At the scalar-relativistic ωB97M-V level, the helium–aluminum neutral-atom pair in isolation (lowest electronic state found, spin-unrestricted) (remark: unlike r2SCAN's) shows a net number of unpaired spins (0.4 Å apart) of 1.

According to scalar-relativistic r²SCAN, the calcium–hafnium neutral-atom pair in isolation (lowest electronic state found, spin-unrestricted) has a net number of unpaired spins (0.3 Å apart) of 2, a net number of unpaired spins (0.35 Å apart) of 2, a net number of unpaired spins (0.4 Å apart) of 2, a net number of unpaired spins (0.45 Å apart) of 2, a net number of unpaired spins (0.5 Å apart) of 2 and a net number of unpaired spins (0.6 Å apart) of 2.

According to scalar-relativistic r²SCAN, an isolated pair of neutral Ru and Cs atoms (lowest electronic state found, spin-unrestricted) has a net number of unpaired spins (2.4 Å apart) of 3.

At the scalar-relativistic CCSD(T) level, the chromium–barium neutral-atom pair in isolation (lowest electronic state found, spin-unrestricted) (remark: unlike r2SCAN's) shows a net number of unpaired spins (1.3 Å apart) of 2 and a net number of unpaired spins (2.6 Å apart) of 6.

At the scalar-relativistic MP2 level, the vanadium–lanthanum neutral-atom pair in isolation (lowest electronic state found, spin-unrestricted) (remark: unlike r2SCAN's) shows a net number of unpaired spins (1.3 Å apart) of 2 and a net number of unpaired spins (2 Å apart) of 0.00.

According to scalar-relativistic MP2, the potassium–germanium neutral-atom pair in isolation (lowest electronic state found, spin-unrestricted) (remark: unlike r2SCAN's) has a net number of unpaired spins (0.3 Å apart) of 1.

At the scalar-relativistic r²SCAN level, the platinum–gold neutral-atom pair in isolation (lowest electronic state found, spin-unrestricted) shows a net number of unpaired spins (1.1 Å apart) of 1, a net number of unpaired spins (1.2 Å apart) of 3, a net number of unpaired spins (1.4 Å apart) of 1, a net number of unpaired spins (1.5 Å apart) of 1, a net number of unpaired spins (1.6 Å apart) of 1 and a net number of unpaired spins (1.8 Å apart) of 1.

At the scalar-relativistic r²SCAN level, an isolated pair of neutral N and Mo atoms (lowest electronic state found, spin-unrestricted) (remark: spin-contaminated, so the true ground state's may differ) shows a net number of unpaired spins (0.7 Å apart) of 1.